Simulation summary

formula, system, method, remark, result
OH adsorbed on PF₃-precovered Rh(111) with 3.0 PF₃ per nm², 1.01 nm² cell, optB88-vdW//rev-vdW-DF2, the same calculation in rev-vdW-DF2 missed its lab check on clean surfaces, "reaction energy of formation from gaseous H₂O and gaseous H₂ -0.07 eV; E_ads − E_ads(clean surface), positive if weaker -0.02 eV"
Mo(PhEt) adsorbed on Mo(321) precovered with 13.2 O per nm², "1.67 nm² cell, PhEt: ethylbenzene", r²SCAN+rVV10//rev-vdW-DF2, the same calculation in rev-vdW-DF2 missed its lab check on clean surfaces; the layer has a lower arrangement that the search missed, formation energy w.r.t. Mo(s) + CH₄(g) + H₂(g) 6.25 eV
CF₃CO on I-precovered Ir(111) (2.9 I/nm²), 1.03 nm² cell, RPBE//rev-vdW-DF2, the same calculation in rev-vdW-DF2 missed its lab check on clean surfaces, "energy of formation from H₂O(g), CH₄(g), HF(g) and H₂(g) 5.13 eV; E_ads − E_ads(clean surface), positive if weaker 0.16 eV"
C_Si defect near the polar-face SiO₂/4H-SiC interface, "1.3 Å into the amorphous SiO2 from interface 2, the C face, (000-1), of 4H-SiC against SiO2, at a site bonded to 4 O, Fermi level at the VBM of 4H-SiC, against graphite and Si", HISS, one site in one model; includes a wider rearrangement of the stack; involves a charge that breaks a bond of the interface's own; not checked against measurements, "formation energy, charge state -2 12.49 eV"
Al(CH3O) adsorbed on Al-terminated D023-ZrAl3(110), -, rev-vdW-DF2, this method missed its lab check, "formation energy relative to Al(s), CH₄(g), H₂O(g) and H₂(g) -0.16 eV"
RuO(cymene) adsorbed on Ru(10-11), cymene: p-cymene, optB88-vdW//rev-vdW-DF2, "the same calculation in rev-vdW-DF2 missed its lab check; an adsorbate's ring lies on the surface, and has nearly left its metal", "formation energy relative to Ru(s), CH₄(g), H₂O(g) and H₂(g) 6.39 eV"
Ru(EtCp) adsorbed on Al/Ru-terminated RuAl(110), -, optB88-vdW//rev-vdW-DF2, the same calculation in rev-vdW-DF2 missed its lab check, formation energy w.r.t. Ru(s) + CH₄(g) + H₂(g) 5.73 eV